First-principles data

FePdS2 (P-6m2), [0001] axis strained uniaxially by -3% / PBEsol+DMFT / computed bandgap energy: 0.00 eV
CsCoTiO4 (Cm) / PBE+U / volume per atom: 19.6 Å^3/atom
ordered In0.5Al0.5S0.25Te0.75 (P3m1), biaxially strained by +2% in the (0001) plane / rev-vdW-DF2 (remark: doubtful: the gap is so narrow that the bands may be inverted) / electron effective mass m*: 0.10 m0
IrRhGa4 (P4/mmm) / DFT (r2SCAN) / computed bandgap energy: 0.00 eV